Calculated properties

## cleavage of the Ge-H bond of GeH<sub>2</sub>(SiH<sub>3</sub>)-H (a cluster model of SiGe) by OH⁻ with N(CH<sub>3</sub>)<sub>4</sub>⁺ in aqueous solution, 3 additional explicit water molecules, 1 M preassociated etchant, direct pathway without adduct formation
B3LYP-D4/C-PCM results
remark: this method missed its lab check; rough, as its top isn't a saddle; ωB97M-V's barriers for Ge and SiGe are far above those from measured etch rates
free energy difference at 25 °C between the two points that fix the ωB97M-V barrier (upper minus lower): 137.1 kJ/mol

## the aqueous cleavage of the Si-O bond of Si(OSiH3)3-OH (a cluster model of SiO2) by water (helped by H2PO4⁻), 3 further explicit waters, etchant at 1 mol/L, associative path
ωB97M-V/C-PCM//B3LYP-D4 results
remark: this method missed its lab check; in ωB97M-V/SMD it lies below a neighboring minimum, so is no barrier from that side
Gibbs free energy change at 25 °C from the isolated reactants to the third transition state (transfer of hydrogen): 51.4 kJ/mol